MnFeGe (space group P-62m, hexagonal) was studied in r2SCAN, where its mean interband ε2 from 800 to 2500 nm equals 30.